We ran PET-MAD-S 1.6+D3(BJ) (machine-learned potential) on RuO$_{4}$ (space group C2/c) (+0.75% biaxial strain in the (100) plane) and found that its energy relative to the unstrained structure is 0.107 meV/atom and its average in-plane stress (tensile positive) is 0.149 GPa.

We ran DFT-PBEsol on Mn3Pt (space group P-4m2) (-2.25% biaxial strain in the (001) plane, other dimensions held) (remark: doubtful) and found that its energy relative to the unstrained structure is 14.44 meV/atom.

We ran PET-MAD-S 1.6 (machine-learned potential) on CdZn3S3Se (space group Pm) (+1% biaxial strain in the (001) plane) and found that its energy relative to the unstrained structure is 1.499 meV/atom and its average in-plane stress (tensile positive) is 1.099 GPa.

We ran PBE+D3(BJ) on TaWMo$_{2}$Se$_{8}$ (space group Pmm2) (+2% biaxial strain in the (010) plane) and found that its energy relative to the unstrained structure is 10.30 meV/atom and its average in-plane stress (tensile positive) is 4.055 GPa.

When Ti$_{3}$VSi$_{4}$ (space group Pmmm) (+1.5% biaxial strain in the (010) plane) is calculated with MACE-MPA-0 (machine-learned potential), the energy relative to the unstrained structure is 3.064 meV/atom and the average in-plane stress (tensile positive) is 1.928 GPa.

When CuCo$_{2}$O$_{2}$S$_{2}$ (space group Imma) (+1% uniaxial strain along [001], other dimensions held) is calculated with DFT-PBEsol, the energy relative to the unstrained structure is 0.660 meV/atom and the σ (uniaxial, tension positive) is 2.040 GPa.

We ran DFT-PBE on Ba$_{2}$BiTaO$_{6}$ (space group Pmm2) (+4.5% biaxial strain in the (001) plane) and found that its energy relative to the unstrained structure is 15.01 meV/atom and its average in-plane stress (tensile positive) is 2.718 GPa.

We ran PET-OMAD-S (machine-learned potential) on NaLiAs$_{2}$Se$_{4}$ (space group Cm) (-1% uniaxial strain along [010]) and found that its energy relative to the unstrained structure is 0.625 meV/atom and its σ (uniaxial, tension positive) is -0.897 GPa.

When La$_{3}$YO$_{6}$ (space group Pm) (-1% biaxial strain in the (001) plane) is calculated with DFT-PBEsol, the energy relative to the unstrained structure is 1.254 meV/atom and the average in-plane stress (tensile positive) is -1.196 GPa.

When MgZn$_{3}$O$_{4}$ (space group P3m1) (+2.4% biaxial strain in the (0001) plane) is calculated with r2SCAN+D3(BJ)-ATM, the energy relative to the unstrained structure is 8.496 meV/atom and the average in-plane stress (tensile positive) is 4.698 GPa.

We ran MACE-MPA-0 (machine-learned potential) on TiW2NbO8 (space group Pmmm) (+1% uniaxial strain along [010]) (remark: doubtful: it relaxed to a cell whose proportions differ from the given one's by over 8%) and found that its energy relative to the unstrained structure is 0.947 meV/atom and its σ (uniaxial, tension positive) is 2.508 GPa.

We ran PET-MAD-S 1.6+D3(BJ) (machine-learned potential) on RbSnBr$_{3}$ (space group Pm$\bar{3}$m) (-0.5% biaxial strain in the (111) plane) and found that its energy relative to the unstrained structure is 0.131 meV/atom and its average in-plane stress (tensile positive) is -0.111 GPa.

When W$_{3}$GeSi$_{5}$ (space group Imm2) (+1.6% biaxial strain in the (001) plane, other dimensions held) is calculated with DFT-PBE, the energy relative to the unstrained structure is 10.81 meV/atom and the average in-plane stress (tensile positive) is 7.625 GPa.

We ran PBEsol+D3(BJ) on MgS (space group P3m1) (+2% biaxial strain in the (0001) plane) and found that its energy relative to the unstrained structure is 5.078 meV/atom and its average in-plane stress (tensile positive) is 1.770 GPa.

We ran PET-OMAD-S+D3(BJ) (machine-learned potential) on In2AlN3 (space group Cmc21) (-2% uniaxial strain along [010]) and found that its energy relative to the unstrained structure is 2.965 meV/atom and its σ (uniaxial, tension positive) is -3.578 GPa.

When InGaPAs (space group R3m) (+2.4% biaxial strain in the (0001) plane) is calculated with PET-MAD-S 1.6 (machine-learned potential), the energy relative to the unstrained structure is 10.90 meV/atom and the average in-plane stress (tensile positive) is 2.904 GPa.